We ran BSE on r2SCAN on InHgPSe in R3m and found that its linear dichroism of the P K edge is 0.14 Mb and its depth of the P K edge's first peak under the conduction band by the Bethe-Salpeter equation is -2.1 eV.